{"compound": "Mn2Bi3", "space_group": "R-3c", "system": "(10-11) surface, 8.5 Å film", "method": "r2SCAN", "density of states within about 0.2 eV of the Fermi level [states/eV per atom]": 0.405, "spin polarisation near the Fermi level [%]": 14.55, "largest spin moment on one atom [μB]": 4.346}
{"compound": "Mo1 W5 (110)", "space_group": "#12", "system": "6.0-Å-thick slab", "method": "PBEsol", "density of states within about 0.2 eV of the Fermi level [states/eV per atom]": 1.100}
{"compound": "Ga1 Pd1 Y1 (001)", "space_group": "#62", "system": "15.0-Å-thick slab", "method": "r2SCAN", "density of states within about 0.2 eV of the Fermi level [states/eV per atom]": 0.556}
{"compound": "Ge2 Mn6 P1 (10-10)", "space_group": "#189", "system": "16.4-Å-thick slab", "method": "r2SCAN+rVV10", "density of states within about 0.2 eV of the Fermi level [states/eV per atom]": 0.334, "spin polarisation near the Fermi level [%]": -22.03, "largest spin moment on one atom [μB]": 3.749}
{"compound": "Se4 Zr3 (110)", "space_group": "#12", "system": "10.4-Å-thick slab", "method": "vdW-DF3-opt2", "density of states within about 0.2 eV of the Fermi level [states/eV per atom]": 0.623}
{"compound": "Ni1 Se1 (110)", "space_group": "#136", "system": "9.1-Å-thick slab", "method": "LDA", "density of states within about 0.2 eV of the Fermi level [states/eV per atom]": 0.903}
{"compound": "HfFePtAl", "space_group": "F-43m", "method": "r2SCAN", "density of states within about 0.2 eV of the Fermi level [states/eV per atom]": 0.354, "mean Fermi velocity [10⁵ m/s]": 4.449, "spin polarisation near the Fermi level [%]": 48.53, "largest spin moment on one atom [μB]": 1.387}
{"compound": "Ni2AgAl3", "space_group": "P4/mmm", "system": "(110) surface, 6.1 Å film", "method": "r2SCAN+rVV10", "density of states within about 0.2 eV of the Fermi level [states/eV per atom]": 0.345}
{"compound": "MoMnAs", "system": "(110) film, about 8 Å thick (on the ordered crystal's own axes), with Fe for the outermost Mn", "method": "r2SCAN", "density of states within about 0.2 eV of the Fermi level [states/eV per atom]": 0.470}
{"compound": "Ag5 Sc1 Y4 (110)", "space_group": "#123", "system": "7.4-Å-thick slab", "method": "HSE03", "density of states within about 0.2 eV of the Fermi level [states/eV per atom]": 0.790}
{"compound": "TaNi2P2", "system": "(11-20) film, about 15 Å thick (on the ordered crystal's own axes), with Co for the outermost Ni", "method": "vdW-DF-C09", "density of states within about 0.2 eV of the Fermi level [states/eV per atom]": 0.739, "spin polarisation near the Fermi level [%]": -9.98, "largest spin moment on one atom [μB]": 0.313}
{"compound": "Al1 S2 Sn1 (11-20)", "space_group": "#166", "system": "8.6-Å-thick slab", "method": "PBEsol", "density of states within about 0.2 eV of the Fermi level [states/eV per atom]": 0.248}
{"compound": "Co2 Pt1", "system": "slab model of the (001) surface, thickness ~11 Å, Fe replacing the outermost Co atoms", "method": "PBEsol", "density of states within about 0.2 eV of the Fermi level [states/eV per atom]": 1.050, "largest spin moment on one atom [μB]": 3.039}
{"compound": "Ni2 Sc1 Zr1 (110)", "space_group": "#225", "system": "4.5-Å-thick slab", "method": "PBEsol", "density of states within about 0.2 eV of the Fermi level [states/eV per atom]": 0.887}
{"compound": "B2 Hf2 In1 (110)", "space_group": "#65", "system": "12.1-Å-thick slab", "method": "r2SCAN+SOC", "density of states within about 0.2 eV of the Fermi level [states/eV per atom]": 0.339}
{"compound": "Pd2Te", "space_group": "I4/mmm", "system": "(001) surface, 4.1 Å film", "method": "rev-vdW-DF2", "remark": "doubtful", "density of states within about 0.2 eV of the Fermi level [states/eV per atom]": 0.545}
{"compound": "Ca4Ga2Al", "space_group": "R-3m", "system": "(10-11) surface, 8.7 Å film", "method": "LDA", "density of states within about 0.2 eV of the Fermi level [states/eV per atom]": 1.259}
{"compound": "Pd3 Se2", "space_group": "#155", "method": "optB88-vdW", "density of states within about 0.2 eV of the Fermi level [states/eV per atom]": 0.358}
{"compound": "Ba2Y2Bi2S", "space_group": "I4/mmm", "system": "(100) surface, 12.9 Å film", "method": "PBEsol", "density of states within about 0.2 eV of the Fermi level [states/eV per atom]": 0.989}
{"compound": "Ag1 Mg1 Zn2 (100)", "space_group": "#119", "system": "8.2-Å-thick slab", "method": "r2SCAN+D3(BJ)", "density of states within about 0.2 eV of the Fermi level [states/eV per atom]": 0.322}
{"compound": "Ir1 Rh2 Zn1", "space_group": "#139", "method": "LDA", "density of states within about 0.2 eV of the Fermi level [states/eV per atom]": 0.761, "mean Fermi velocity [10⁵ m/s]": 3.479}
{"compound": "Au1 Pd2 Y2 (100)", "space_group": "#127", "system": "7.4-Å-thick slab", "method": "rMS-RPBEl", "remark": "doubtful", "density of states within about 0.2 eV of the Fermi level [states/eV per atom]": 0.485}
{"compound": "Y3Rh2In", "space_group": "P4/mmm", "method": "r2SCAN", "density of states within about 0.2 eV of the Fermi level [states/eV per atom]": 0.492}
{"compound": "Nb1 Pd2 (110)", "space_group": "#139", "system": "7.1-Å-thick slab", "method": "r2SCAN+rVV10", "density of states within about 0.2 eV of the Fermi level [states/eV per atom]": 0.740}
{"compound": "Sr4Au2N", "space_group": "I4/mmm", "system": "(100) surface, 12.6 Å film", "method": "r2SCAN", "density of states within about 0.2 eV of the Fermi level [states/eV per atom]": 0.499}
{"compound": "Ag1 W1 (010)", "space_group": "#67", "system": "8.9-Å-thick slab", "method": "r2SCAN", "density of states within about 0.2 eV of the Fermi level [states/eV per atom]": 0.469}
{"compound": "Po1 Sc1", "space_group": "#194", "method": "r2SCAN", "density of states within about 0.2 eV of the Fermi level [states/eV per atom]": 0.915}
{"compound": "VNi8", "space_group": "I4/mmm", "system": "(100) surface, 11.1 Å film", "method": "PBEsol", "density of states within about 0.2 eV of the Fermi level [states/eV per atom]": 1.399, "spin polarisation near the Fermi level [%]": -50.17, "largest spin moment on one atom [μB]": 0.620}
{"compound": "MgCu2Zn4", "space_group": "I4/mmm", "system": "(101) surface, 7.7 Å film", "method": "HSE12s", "density of states within about 0.2 eV of the Fermi level [states/eV per atom]": 0.304}
{"compound": "C1 Si7 Sn2", "space_group": "#160", "method": "rev-vdW-DF2", "density of states within about 0.2 eV of the Fermi level [states/eV per atom]": 0.113}
{"compound": "Lu1 P1 Pt1 (11-20)", "space_group": "#187", "system": "8.1-Å-thick slab", "method": "r2SCAN+SOC", "density of states within about 0.2 eV of the Fermi level [states/eV per atom]": 0.317}
{"compound": "Al1 Ir2 Ti1 Y1", "space_group": "#119", "method": "r2SCAN", "density of states within about 0.2 eV of the Fermi level [states/eV per atom]": 0.693}